Crystal & System & Method & Remark & Result \\
\hline
a-Ta$_2$O$_5$ (4.7 OH/nm²) & reaction OH* + aniline → NHPh* + H2O, 1.27 nm² supercell & optB88-vdW//r2SCAN+rVV10 & not checked against measurements; one patch of a glass that a learned potential made; the slab has a lower form & reaction energy to the adsorbed products, relative to the separated reactants -0.50 eV; reaction energy between isolated reactants and isolated products 0.10 eV; product desorption energy 0.60 eV \\
clean Si(001)-(2×1) with rebonded SB steps & reaction GeH2(g) → GeH2* (addition to dangling bonds; the Ge atom bridges the two sites) at the two atoms of the upper terrace's last dimer (bare Si and bare Si), 4.73 nm² surface cell & rev-vdW-DF2//r2SCAN+rVV10 & not checked against measurements; other bonds change too; the product isn't quite the equation's; the steps were kept buckled, though a level form with spins is lower in some methods & E$_{rxn}$ (product vs. separated reactants) -2.58 eV \\
otherwise clean silicon(001)-2×1 with one germanium atom in the nearest like top site not bonded to the site & reaction BH2* → BH* + H* (decomposition of an adsorbed fragment; the group's H moves to a surface Si atom that is three or more bonds from its site, and its B atom bonds to a surface Si atom that is two bonds from its site) at the two atoms of one dimer (Si-BH2 and Si-H), 2.36 nm² surface cell & rev-vdW-DF2//r2SCAN+rVV10 & not checked against measurements; a bare dimer is flat rather than buckled in some state; the surface rearranged as it relaxed & E$_{rxn}$ -0.26 eV; reaction energy for forming the product at the most favorable site found -0.64 eV \\
the reaction Rh(chd)* → Rh(cyclo[CH2CHCHCHCHCH])* + H* on Rh(111) & chd: 1,3-cyclohexadiene & rev-vdW-DF2 & this method puts whole depositions too far uphill & reaction energy E$_{rxn}$, non-interacting separate adsorbates -0.45 eV \\
the reaction Al(CH3)3F* → Al(CH3)3* + F* on Al-terminated Al3Ti(110) & - & rev-vdW-DF2 & this method puts whole depositions too far uphill & reaction energy E$_{rxn}$, non-interacting separate adsorbates 0.08 eV \\
CHCHCHCHCCCHCH* → CHCHCCCHCH* + C$_2$H$_2$* on Si-terminated IrSi(011) (b < a < c) & - & r2SCAN+rVV10//rev-vdW-DF2 & not checked against measurements & reaction energy E$_{rxn}$, non-interacting separate adsorbates -0.28 eV \\
a-Si$_2$N$_2$O with NH$_2$, OH and NH surface densities of 1.7, 3.4 and 3.4 nm⁻² & reaction O-H* + HfCl4 → O-HfCl3* + HCl at a full inhibitor layer of (dimethylamino)trimethylsilane (bound by SiMe3(NMe2) + H* → SiC3H9* + C2H7N; 2.5 per nm²), less one molecule per cell,, 1.18 nm² supercell & rev-vdW-DF2//r2SCAN+rVV10 & not checked against measurements; its edge-sharing tetrahedra may be unusually reactive; one patch of a glass that a learned potential made; the slab has a lower form & reaction energy to the adsorbed products, relative to the separated reactants -0.31 eV; reaction energy between isolated reactants and isolated products -0.19 eV \\
surface reaction N$_2$O_ads → NO_ads + N_ads on single-crystal Cu(111) & - & r2SCAN+rVV10//rev-vdW-DF2 & not checked against measurements & reaction energy E$_{rxn}$, non-interacting separate adsorbates 0.58 eV \\
SiClN(CH$_3$)$_2$* → N(CH$_3$)$_2$* + SiCl* on Si-terminated PtSi(011) (b < a < c) & - & r2SCAN+rVV10//rev-vdW-DF2 & not checked against measurements & reaction energy E$_{rxn}$, non-interacting separate adsorbates 0.12 eV \\
the reaction CHCC* → CH* + C2* on Ni-terminated δ-Ni2Si(100) (axes b < a < c) & - & optB88-vdW//rev-vdW-DF2 & not checked against measurements & reaction energy E$_{rxn}$, non-interacting separate adsorbates 0.47 eV \\
the reaction SiHCl2* → SiCl2* + H* on Si/Ti-terminated C54-TiSi2(131) (axes a < b < c) & - & optB88-vdW//rev-vdW-DF2 & not checked against measurements & reaction energy E$_{rxn}$, non-interacting separate adsorbates -0.25 eV \\
the reaction Al(CH3)3Br* → Al(CH3)2Br* + CH3* on Al/Sc-terminated Al3Sc(111) & - & rev-vdW-DF2 & this method puts whole depositions too far uphill; an adsorbate has partly split & reaction energy E$_{rxn}$, non-interacting separate adsorbates -0.51 eV \\